Calculated properties

When a gallium atom occupying a tungsten lattice site in 2H-tungsten disulphide is calculated with r²SCAN+rVV10 (remark: the spin is unsure), the number of unpaired electrons in the -2 charge state is 1 and the on-site magnetic moment of Ga in the -2 charge state, integrated over the PAW sphere is 0.01 μB.